DFT results

corundum (alumina), F_O-C_O, charge 0, spin 1/2, about C1 symmetry, nucleus: O with 4 Al at 1.88 to 1.98 Å, 2.66 Å from the atom with the most spin
functional: PBEsol on HSE06 geometries
isotropic part of the ¹⁷O hyperfine tensor: -32.2 MHz
electron–nuclear dipolar coupling constant T for ¹⁷O (A∥ = A_iso + 2T): -7.11 MHz
¹⁷O nuclear quadrupole coupling e²Qq/h: 2.37 MHz
Voronoi spin population of the atom: 0.049 electrons

ordered Hf0.5Zr0.5O2 [Pc], Y_Zr-Ta_Hf, polar orthorhombic phase, Hf and Zr in alternate (001) planes, charge -1, spin 1/2, about C1 symmetry, nucleus: O with 1 Ta at 2.14 Å, 2 Zr at 2.14 to 2.28 Å and 1 Hf at 2.22 Å, 2.14 Å from the atom with the most spin
functional: hybrid DFT (HSE06)
isotropic part of the ¹⁷O hyperfine tensor: 1.43 MHz
electron–nuclear dipolar coupling constant T for ¹⁷O (A∥ = A_iso + 2T): -3.38 MHz
¹⁷O nuclear quadrupole coupling e²Qq/h: 0.91 MHz
electric field gradient asymmetry parameter: 0.86
Voronoi spin population of the atom: 0.039 electrons
PAW-sphere p spin population of the atom: 0.006 electrons

monoclinic HfO2 [P21/c], La on Hf's site next to Ta on Hf's site, charge +1, spin 1/2, about C1 symmetry, nucleus: O with 1 O at 2.09 Å and 4 Hf at 2.21 to 2.49 Å, 2.09 Å from the atom with the most spin
functional: hybrid DFT (HSE06)
isotropic part of the ¹⁷O hyperfine tensor: -75.0 MHz
electron–nuclear dipolar coupling constant T for ¹⁷O (A∥ = A_iso + 2T): -76.4 MHz
¹⁷O nuclear quadrupole coupling e²Qq/h: -7.25 MHz
electric field gradient asymmetry parameter: 0.04
Voronoi spin population of the atom: 0.469 electrons
local s-channel spin population (PAW-sphere projection): 0.012 electrons

alpha-quartz SiO2 [P3221], Al on Si's site next to interstitial K, charge +1, spin 1/2, about C1 symmetry, nucleus: O with 1 Si at 1.63 Å, 1 Al at 1.75 Å and 1 K at 2.87 Å, 2.37 Å from the atom with the most spin
functional: DD-PBE0 on HSE06 geometries
remark: HSE06, which gave the structure, may spread the hole too far
isotropic part of the ¹⁷O hyperfine tensor: -42.9 MHz
electron–nuclear dipolar coupling constant T for ¹⁷O (A∥ = A_iso + 2T): -51.3 MHz
¹⁷O nuclear quadrupole coupling e²Qq/h: 5.29 MHz
Voronoi spin population of the atom: 0.298 electrons

monoclinic zirconia [P21/c], Y_Zr center, charge +1, spin 1, about C1 symmetry, nucleus: O with 3 Zr at 2.09 to 2.40 Å and 1 O at 2.26 Å, 2.68 Å from the atom with the most spin
functional: r2SCAN on HSE06 geometries
remark: a lower, rearranged state exists; in a test radical the isotropic part was over 25% off the all-electron value
isotropic part of the ¹⁷O hyperfine tensor: -45.4 MHz
electron–nuclear dipolar coupling constant T for ¹⁷O (A∥ = A_iso + 2T): -32.7 MHz

MgO [Fm-3m], B on Mg's site next to Ti on Mg's site, charge 0, spin 3/2, about C1 symmetry, nucleus: O with 5 Mg at 1.96 to 2.05 Å, 4.81 Å from the atom with the most spin
functional: r2SCAN on HSE06 geometries
remark: a state with opposed spins is lower; the ground state is unsure; in a test radical the isotropic part was over 25% off the all-electron value
isotropic part of the ¹⁷O hyperfine tensor: -15.6 MHz
electron–nuclear dipolar coupling constant T for ¹⁷O (A∥ = A_iso + 2T): -1.74 MHz

beta-Ga2O3 [C2/m], Mg on Ga's site next to Mg on Ga's site, charge +1, spin 3/2, on the Ga site with 6 O at a mean 2.00 Å and the Ga site with 6 O at a mean 2.00 Å, about C1 symmetry, nucleus: O with 2 Ga at 1.91 to 2.10 Å and 1 Mg at 2.14 Å, 3.15 Å from the atom with the most spin
functional: PBEsol on HSE06 geometries
isotropic part of the ¹⁷O hyperfine tensor: -7.70 MHz
electron–nuclear dipolar coupling constant T for ¹⁷O (A∥ = A_iso + 2T): -27.5 MHz
¹⁷O nuclear quadrupole coupling e²Qq/h: -7.15 MHz
Voronoi spin population of the atom: 0.568 electrons